Within HSE06 hybrid DFT, P on Si's site next to interstitial C in 4H-SiC (P63mc) (4H polytype, charge 0, spin 1/2, on the hexagonal site of Si, about Cs symmetry, nucleus: C with 4 Si at 1.85 to 1.91 Å, 2.67 Å from the atom with the most spin, mean of 2 alike) is found to have a ¹³C Fermi contact term a of 20.6 MHz, an anisotropic ¹³C HFC A_aniso (A∥ = A_iso + 2A_aniso) of 2.34 MHz, a ∫(ρ↑ − ρ↓) dV over the atom's Voronoi cell of 0.021 electrons, an integrated s spin density inside the atomic PAW sphere of 0.004 electrons and a p contribution to the site's PAW-sphere spin magnetisation of 0.011 electrons.